Simulation summary

RPBE on r2SCAN+rVV10 geometries predicts that individual Na atom on a free-standing graphene membrane with one C vacancy, its 3 undercoordinated neighbours replaced by N (remark: not checked against measurements) has a barrier to pass through the sheet from where it lands of 4.41 eV.
r2SCAN+rVV10 predicts that one Ag atom on free-standing monolayer 1H-MoS2 with O in place of both S atoms of one column (remark: not checked against measurements) has a barrier to pass through the sheet from where it lands of 5.94 eV.